Relaxed structures from a DFT study of interstitial O at the 1/2⟨110⟩ edge dislocation in Ag (Fm-3m)

They can include metastable forms and reference structures, such as a clean host or a free molecule. Learned potentials proposed many of the starting structures, and made any amorphous part.

The defect in the perfect supercell (Ag288O), relaxed in PBEsol with the first 44 atoms held:
289
Lattice="22.9323 0 0 11.4661 21.0646 0 0 0 9.93" pbc="T T T"
Ag 8.6 0 0
Ag 5.733 7.022 0
Ag 8.6 7.022 0
Ag 11.466 7.022 0
Ag 20.066 14.043 0
Ag 8.6 4.681 1.655
Ag 17.199 11.703 1.655
Ag 20.066 11.703 1.655
Ag 22.932 11.703 1.655
Ag 20.066 18.724 1.655
Ag 7.166 7.022 2.483
Ag 10.033 7.022 2.483
Ag 18.633 14.043 2.483
Ag 21.499 14.043 2.483
Ag 8.6 2.341 3.31
Ag 14.333 9.362 3.31
Ag 25.799 9.362 3.31
Ag 20.066 16.384 3.31
Ag 7.166 4.681 4.138
Ag 10.033 4.681 4.138
Ag 18.633 11.703 4.138
Ag 21.499 11.703 4.138
Ag 8.6 0 4.965
Ag 5.733 7.022 4.965
Ag 8.6 7.022 4.965
Ag 11.466 7.022 4.965
Ag 20.066 14.043 4.965
Ag 8.6 4.681 6.62
Ag 17.199 11.703 6.62
Ag 20.066 11.703 6.62
Ag 22.932 11.703 6.62
Ag 20.066 18.724 6.62
Ag 7.166 7.022 7.448
Ag 10.033 7.022 7.448
Ag 18.633 14.043 7.448
Ag 21.499 14.043 7.448
Ag 8.6 2.341 8.275
Ag 14.333 9.362 8.275
Ag 25.799 9.362 8.275
Ag 20.066 16.384 8.275
Ag 7.166 4.681 9.103
Ag 10.033 4.681 9.103
Ag 18.633 11.703 9.103
Ag 21.499 11.703 9.103
Ag 5.742 0.001 0.001
Ag 20.066 0.003 0.003
Ag 14.332 7.023 0
Ag 25.799 7.023 0
Ag 8.6 14.022 0.005
Ag 11.475 14.025 0.002
Ag 22.929 14.041 -0.001
Ag 28.657 14.024 0.004
Ag 1.443 2.347 0.827
Ag 4.305 2.342 0.829
Ag 7.168 2.341 0.83
Ag 10.03 2.341 0.829
Ag 12.893 2.341 0.83
Ag 15.756 2.346 0.829
Ag 18.629 2.37 0.8
Ag 21.505 2.376 0.796
Ag 7.166 9.357 0.831
Ag 10.032 9.358 0.831
Ag 12.901 9.36 0.828
Ag 15.768 9.363 0.824
Ag 18.634 9.367 0.823
Ag 21.5 9.366 0.823
Ag 24.365 9.362 0.825
Ag 27.23 9.358 0.828
Ag 10.056 16.343 0.822
Ag 30.078 16.342 0.825
Ag 12.914 16.376 0.829
Ag 15.776 16.381 0.824
Ag 18.637 16.383 0.826
Ag 21.497 16.381 0.825
Ag 24.359 16.378 0.823
Ag 27.219 16.375 0.829
Ag 31.534 18.608 1.506
Ag 17.197 4.696 1.647
Ag 20.066 4.698 1.645
Ag 22.936 4.698 1.646
Ag 2.869 4.684 1.656
Ag 5.735 4.683 1.656
Ag 11.465 4.682 1.657
Ag 14.33 4.683 1.657
Ag 8.599 11.692 1.663
Ag 11.467 11.693 1.66
Ag 14.336 11.699 1.654
Ag 25.796 11.698 1.654
Ag 28.663 11.691 1.659
Ag 11.481 18.722 1.65
Ag 14.35 18.722 1.652
Ag 17.208 18.723 1.655
Ag 22.924 18.722 1.654
Ag 25.783 18.718 1.652
Ag 28.651 18.717 1.654
Ag 18.489 0.105 2.411
Ag 21.636 0.115 2.411
Ag 1.478 0.004 2.482
Ag 4.317 0.002 2.482
Ag 7.17 0.001 2.482
Ag 10.026 0 2.484
Ag 12.879 0.001 2.483
Ag 15.715 0.002 2.482
Ag 4.299 7.021 2.482
Ag 12.899 7.021 2.483
Ag 15.765 7.028 2.481
Ag 18.633 7.033 2.476
Ag 21.501 7.034 2.475
Ag 24.367 7.028 2.479
Ag 10.034 14.026 2.489
Ag 12.909 14.03 2.482
Ag 15.772 14.039 2.479
Ag 24.36 14.038 2.48
Ag 27.223 14.028 2.484
Ag 30.096 14.025 2.49
Ag 2.883 2.349 3.312
Ag 5.74 2.343 3.312
Ag 11.459 2.343 3.314
Ag 14.314 2.348 3.313
Ag 17.173 2.377 3.316
Ag 20.063 2.359 3.3
Ag 22.957 2.381 3.312
Ag 5.732 9.356 3.313
Ag 8.6 9.356 3.314
Ag 11.467 9.357 3.313
Ag 17.199 9.369 3.307
Ag 20.066 9.369 3.306
Ag 22.933 9.369 3.307
Ag 11.493 16.348 3.303
Ag 28.641 16.344 3.306
Ag 14.352 16.376 3.307
Ag 17.207 16.381 3.306
Ag 22.926 16.381 3.307
Ag 25.783 16.375 3.307
Ag 31.534 16.367 3.32
O 31.533 19.892 3.309
Ag 4.306 4.686 4.14
Ag 12.894 4.685 4.141
Ag 15.757 4.695 4.138
Ag 18.631 4.699 4.131
Ag 21.502 4.7 4.129
Ag 24.376 4.696 4.136
Ag 7.165 11.691 4.144
Ag 10.033 11.693 4.143
Ag 12.901 11.697 4.139
Ag 15.767 11.704 4.137
Ag 24.366 11.703 4.139
Ag 27.231 11.696 4.14
Ag 12.952 18.722 4.137
Ag 15.787 18.723 4.137
Ag 18.64 18.724 4.136
Ag 21.496 18.724 4.138
Ag 24.349 18.722 4.138
Ag 27.186 18.72 4.137
Ag 10.179 18.619 4.21
Ag 29.959 18.611 4.208
Ag 0.015 0.008 4.966
Ag 2.883 0.007 4.967
Ag 5.742 0.002 4.965
Ag 11.458 0.002 4.966
Ag 14.316 0.003 4.968
Ag 17.184 0.003 4.969
Ag 14.33 7.026 4.966
Ag 17.198 7.032 4.96
Ag 20.067 7.033 4.957
Ag 22.935 7.034 4.96
Ag 25.802 7.026 4.966
Ag 8.599 14.027 4.975
Ag 11.469 14.029 4.972
Ag 14.335 14.041 4.963
Ag 17.201 14.043 4.964
Ag 22.931 14.042 4.965
Ag 25.797 14.041 4.963
Ag 28.662 14.027 4.973
Ag 20.064 0.116 5.11
Ag 1.447 2.349 5.79
Ag 4.307 2.346 5.796
Ag 7.168 2.343 5.795
Ag 10.029 2.342 5.794
Ag 12.89 2.344 5.796
Ag 15.751 2.349 5.792
Ag 18.61 2.381 5.797
Ag 21.52 2.382 5.794
Ag 7.166 9.358 5.797
Ag 10.032 9.358 5.797
Ag 12.898 9.362 5.796
Ag 15.765 9.365 5.792
Ag 18.634 9.367 5.789
Ag 21.5 9.368 5.789
Ag 24.368 9.366 5.792
Ag 27.233 9.362 5.795
Ag 30.093 16.349 5.822
Ag 10.037 16.354 5.82
Ag 12.909 16.379 5.79
Ag 15.773 16.384 5.79
Ag 18.636 16.383 5.791
Ag 21.498 16.383 5.79
Ag 24.361 16.382 5.79
Ag 27.223 16.377 5.792
Ag 2.872 4.686 6.622
Ag 5.737 4.683 6.621
Ag 11.463 4.683 6.623
Ag 14.327 4.685 6.624
Ag 17.191 4.7 6.618
Ag 20.066 4.702 6.614
Ag 22.941 4.699 6.615
Ag 8.599 11.695 6.628
Ag 11.466 11.696 6.626
Ag 14.333 11.702 6.62
Ag 25.799 11.702 6.62
Ag 28.665 11.695 6.626
Ag 11.501 18.721 6.645
Ag 14.356 18.724 6.624
Ag 17.211 18.724 6.621
Ag 22.924 18.723 6.619
Ag 25.78 18.723 6.624
Ag 28.634 18.72 6.643
Ag 31.531 18.722 6.615
Ag 1.453 0.006 7.442
Ag 4.313 0.003 7.447
Ag 7.17 0.001 7.448
Ag 10.027 0.002 7.447
Ag 12.885 0.002 7.447
Ag 15.746 0.003 7.443
Ag 4.302 7.023 7.448
Ag 12.897 7.022 7.448
Ag 15.763 7.027 7.446
Ag 18.632 7.034 7.442
Ag 21.5 7.035 7.44
Ag 24.368 7.027 7.446
Ag 12.903 14.038 7.446
Ag 15.769 14.042 7.445
Ag 24.363 14.041 7.446
Ag 27.228 14.037 7.447
Ag 18.611 0.008 7.474
Ag 21.521 0.008 7.471
Ag 10.034 14.031 7.462
Ag 30.097 14.029 7.462
Ag 2.874 2.344 8.276
Ag 5.737 2.344 8.278
Ag 11.462 2.342 8.278
Ag 14.325 2.343 8.277
Ag 20.065 2.349 8.261
Ag 17.184 2.355 8.27
Ag 22.947 2.357 8.267
Ag 5.733 9.358 8.278
Ag 8.6 9.356 8.278
Ag 11.467 9.357 8.278
Ag 17.199 9.367 8.272
Ag 20.066 9.369 8.272
Ag 22.933 9.367 8.272
Ag 11.482 16.37 8.28
Ag 14.341 16.382 8.273
Ag 17.204 16.383 8.272
Ag 22.929 16.381 8.271
Ag 25.792 16.38 8.273
Ag 28.651 16.367 8.282
Ag 31.533 16.376 8.288
Ag 4.303 4.684 9.104
Ag 12.897 4.683 9.105
Ag 15.762 4.687 9.104
Ag 18.632 4.693 9.088
Ag 21.502 4.696 9.087
Ag 24.37 4.688 9.103
Ag 7.166 11.689 9.109
Ag 10.034 11.69 9.108
Ag 12.903 11.697 9.103
Ag 15.768 11.703 9.102
Ag 24.363 11.702 9.102
Ag 27.23 11.697 9.104
Ag 12.92 18.722 9.107
Ag 15.781 18.723 9.103
Ag 18.639 18.723 9.103
Ag 21.496 18.724 9.101
Ag 24.353 18.721 9.102
Ag 27.212 18.718 9.107
Ag 30.076 18.717 9.077
Ag 32.987 18.717 9.075
Ag 0.031 0.005 9.906
Ag 2.885 0.001 9.926
Ag 11.455 0 9.929
Ag 14.31 0.001 9.926
Ag 17.166 0.003 9.905
Ag 17.2 7.029 9.923
Ag 20.067 7.029 9.921
Ag 22.933 7.029 9.924
Ag 14.339 14.041 9.926
Ag 17.203 14.042 9.928
Ag 25.794 14.038 9.927

The defect in the perfect supercell (Ag288O), relaxed in PBEsol with the first 48 atoms held:
289
Lattice="22.9323 0 0 11.4661 21.0646 0 0 0 9.93" pbc="T T T"
Ag 8.6 7.022 0
Ag 11.466 7.022 0
Ag 10.033 2.341 0.828
Ag 15.766 9.362 0.828
Ag 18.633 9.362 0.828
Ag 24.366 9.362 0.828
Ag 27.232 9.362 0.828
Ag 21.499 16.384 0.828
Ag 8.6 4.681 1.655
Ag 11.466 4.681 1.655
Ag 20.066 11.703 1.655
Ag 22.932 11.703 1.655
Ag 10.033 0 2.483
Ag 7.166 7.022 2.483
Ag 10.033 7.022 2.483
Ag 12.899 7.022 2.483
Ag 21.499 14.043 2.483
Ag 17.199 9.362 3.31
Ag 25.799 9.362 3.31
Ag 10.033 4.681 4.138
Ag 18.633 11.703 4.138
Ag 21.499 11.703 4.138
Ag 24.366 11.703 4.138
Ag 21.499 18.724 4.138
Ag 8.6 7.022 4.965
Ag 11.466 7.022 4.965
Ag 10.033 2.341 5.793
Ag 15.766 9.362 5.793
Ag 18.633 9.362 5.793
Ag 24.366 9.362 5.793
Ag 27.232 9.362 5.793
Ag 21.499 16.384 5.793
Ag 8.6 4.681 6.62
Ag 11.466 4.681 6.62
Ag 20.066 11.703 6.62
Ag 22.932 11.703 6.62
Ag 10.033 0 7.448
Ag 7.166 7.022 7.448
Ag 10.033 7.022 7.448
Ag 12.899 7.022 7.448
Ag 21.499 14.043 7.448
Ag 17.199 9.362 8.275
Ag 25.799 9.362 8.275
Ag 10.033 4.681 9.103
Ag 18.633 11.703 9.103
Ag 21.499 11.703 9.103
Ag 24.366 11.703 9.103
Ag 21.499 18.724 9.103
Ag 8.6 0.003 0
Ag 11.461 0.002 -0.001
Ag 17.184 0.003 0
Ag 5.733 7.022 -0.001
Ag 14.333 7.022 -0.001
Ag 8.594 14.018 0.011
Ag 11.469 14.019 0.011
Ag 1.427 2.349 0.821
Ag 4.301 2.347 0.824
Ag 7.168 2.345 0.825
Ag 12.895 2.345 0.827
Ag 15.761 2.346 0.825
Ag 18.633 2.347 0.824
Ag 21.497 2.433 0.768
Ag 7.167 9.358 0.827
Ag 10.032 9.356 0.829
Ag 12.899 9.359 0.827
Ag 21.5 9.37 0.824
Ag 12.964 16.308 0.808
Ag 30.03 16.302 0.808
Ag 10.03 16.36 0.837
Ag 15.8 16.372 0.814
Ag 18.646 16.38 0.821
Ag 24.349 16.378 0.82
Ag 27.195 16.369 0.811
Ag 11.736 18.611 1.515
Ag 31.245 18.608 1.515
Ag 20.06 4.721 1.643
Ag 22.937 4.721 1.641
Ag 14.436 18.723 1.646
Ag 17.238 18.728 1.648
Ag 25.753 18.725 1.648
Ag 28.551 18.718 1.645
Ag 2.867 4.685 1.651
Ag 5.734 4.685 1.653
Ag 14.33 4.684 1.654
Ag 17.197 4.686 1.652
Ag 8.6 11.692 1.661
Ag 11.465 11.693 1.662
Ag 14.334 11.695 1.656
Ag 17.199 11.703 1.655
Ag 25.798 11.703 1.654
Ag 28.663 11.695 1.655
Ag 20.073 18.726 1.653
Ag 22.92 18.725 1.654
Ag 1.448 0.016 2.471
Ag 4.317 0.013 2.481
Ag 7.175 0.008 2.481
Ag 12.888 0.007 2.484
Ag 15.743 0.011 2.481
Ag 18.612 0.012 2.477
Ag 21.5 0.341 2.469
Ag 4.3 7.023 2.48
Ag 15.763 7.023 2.482
Ag 18.628 7.035 2.48
Ag 21.499 7.044 2.476
Ag 24.368 7.036 2.478
Ag 10.031 14.039 2.494
Ag 12.905 14.026 2.49
Ag 15.767 14.044 2.479
Ag 18.634 14.043 2.479
Ag 24.363 14.041 2.479
Ag 27.23 14.042 2.478
Ag 30.092 14.026 2.491
O 32.95 19.315 2.481
Ag 5.739 2.348 3.308
Ag 8.601 2.343 3.31
Ag 11.463 2.343 3.311
Ag 14.323 2.346 3.31
Ag 2.881 2.354 3.306
Ag 17.18 2.352 3.309
Ag 20.019 2.433 3.325
Ag 22.975 2.436 3.324
Ag 5.732 9.36 3.31
Ag 8.599 9.358 3.311
Ag 11.466 9.359 3.311
Ag 14.333 9.361 3.31
Ag 20.065 9.37 3.308
Ag 22.932 9.371 3.309
Ag 11.476 16.366 3.326
Ag 14.338 16.387 3.307
Ag 17.206 16.385 3.3
Ag 20.069 16.383 3.306
Ag 22.929 16.383 3.307
Ag 25.791 16.384 3.3
Ag 28.657 16.384 3.305
Ag 31.519 16.365 3.327
Ag 4.309 4.687 4.136
Ag 7.17 4.684 4.137
Ag 12.896 4.683 4.137
Ag 15.756 4.687 4.138
Ag 18.613 4.715 4.14
Ag 21.498 4.722 4.134
Ag 24.383 4.715 4.139
Ag 7.164 11.696 4.141
Ag 10.032 11.696 4.141
Ag 12.9 11.697 4.141
Ag 15.766 11.704 4.137
Ag 27.232 11.702 4.136
Ag 12.917 18.726 4.138
Ag 15.789 18.73 4.132
Ag 18.644 18.728 4.135
Ag 24.351 18.726 4.134
Ag 27.205 18.728 4.132
Ag 30.076 18.721 4.144
Ag 32.965 18.613 4.448
Ag 2.866 0.007 4.951
Ag 5.736 0.007 4.964
Ag 8.6 0.003 4.965
Ag 11.462 0.003 4.966
Ag 14.325 0.005 4.965
Ag 17.192 0.003 4.953
Ag 20.055 0.015 4.972
Ag 22.933 0.015 4.967
Ag 5.736 7.023 4.965
Ag 14.329 7.023 4.966
Ag 17.191 7.03 4.967
Ag 20.062 7.039 4.962
Ag 22.935 7.039 4.962
Ag 25.806 7.03 4.966
Ag 8.594 14.027 4.976
Ag 11.467 14.028 4.977
Ag 14.332 14.047 4.967
Ag 17.202 14.042 4.958
Ag 20.067 14.043 4.963
Ag 22.93 14.042 4.962
Ag 25.794 14.04 4.957
Ag 28.662 14.044 4.964
Ag 4.304 2.344 5.791
Ag 7.168 2.345 5.791
Ag 12.895 2.343 5.793
Ag 15.758 2.344 5.793
Ag 21.496 2.348 5.776
Ag 1.443 2.353 5.791
Ag 18.616 2.354 5.791
Ag 7.166 9.361 5.792
Ag 10.032 9.358 5.793
Ag 12.899 9.361 5.793
Ag 21.499 9.37 5.791
Ag 12.897 16.389 5.8
Ag 15.776 16.382 5.778
Ag 18.638 16.382 5.785
Ag 24.358 16.38 5.783
Ag 27.219 16.379 5.778
Ag 30.096 16.383 5.798
Ag 10.03 16.312 5.869
Ag 2.873 4.687 6.621
Ag 5.736 4.684 6.619
Ag 14.329 4.684 6.62
Ag 17.191 4.687 6.622
Ag 20.062 4.69 6.605
Ag 22.933 4.688 6.605
Ag 8.599 11.695 6.623
Ag 11.466 11.694 6.624
Ag 14.332 11.703 6.62
Ag 17.201 11.7 6.618
Ag 25.796 11.699 6.617
Ag 28.665 11.702 6.619
Ag 14.365 18.728 6.598
Ag 17.217 18.725 6.609
Ag 20.07 18.725 6.618
Ag 22.925 18.724 6.616
Ag 25.777 18.723 6.608
Ag 28.626 18.725 6.597
Ag 11.509 18.721 6.699
Ag 31.484 18.718 6.697
Ag 1.446 0.014 7.439
Ag 4.304 0.005 7.442
Ag 7.168 0.003 7.447
Ag 12.893 0.003 7.446
Ag 15.755 0.003 7.443
Ag 18.612 0.012 7.441
Ag 4.301 7.024 7.447
Ag 15.764 7.024 7.448
Ag 18.631 7.023 7.445
Ag 21.498 7.032 7.435
Ag 24.366 7.023 7.444
Ag 15.774 14.037 7.438
Ag 18.637 14.04 7.442
Ag 24.36 14.039 7.441
Ag 27.221 14.034 7.436
Ag 32.961 21.061 7.446
Ag 10.032 14.017 7.476
Ag 12.899 14.043 7.452
Ag 30.096 14.039 7.451
Ag 2.87 2.346 8.274
Ag 5.735 2.344 8.274
Ag 8.599 2.342 8.274
Ag 11.463 2.341 8.274
Ag 14.327 2.344 8.275
Ag 17.192 2.345 8.275
Ag 20.06 2.348 8.253
Ag 22.932 2.349 8.254
Ag 5.733 9.36 8.274
Ag 8.599 9.357 8.274
Ag 11.466 9.357 8.275
Ag 14.333 9.36 8.274
Ag 20.066 9.367 8.271
Ag 22.933 9.367 8.271
Ag 11.477 16.372 8.314
Ag 14.36 16.37 8.253
Ag 17.215 16.379 8.262
Ag 20.071 16.382 8.271
Ag 22.927 16.381 8.269
Ag 25.78 16.376 8.261
Ag 28.634 16.368 8.253
Ag 31.516 16.37 8.313
Ag 4.302 4.685 9.101
Ag 7.168 4.683 9.101
Ag 12.897 4.683 9.102
Ag 15.763 4.683 9.102
Ag 18.633 4.685 9.096
Ag 21.499 4.714 9.073
Ag 24.364 4.685 9.096
Ag 7.166 11.692 9.101
Ag 10.033 11.686 9.11
Ag 12.899 11.694 9.101
Ag 15.771 11.694 9.098
Ag 27.227 11.694 9.098
Ag 12.982 18.718 9.056
Ag 15.808 18.724 9.084
Ag 18.649 18.725 9.096
Ag 24.345 18.724 9.093
Ag 27.182 18.72 9.084
Ag 30.008 18.717 9.053
Ag 32.96 18.715 9.123
Ag 0.009 0.007 9.912
Ag 2.876 0.003 9.928
Ag 5.738 0.005 9.927
Ag 14.322 0.004 9.928
Ag 20.05 0.008 9.915
Ag 17.199 7.023 9.927
Ag 20.064 7.037 9.92
Ag 22.934 7.038 9.919
Ag 25.799 7.023 9.927
Ag 14.352 14.016 9.918
Ag 17.209 14.037 9.923
Ag 20.069 14.042 9.928
Ag 22.928 14.04 9.928
Ag 25.787 14.035 9.923
Ag 28.643 14.014 9.917
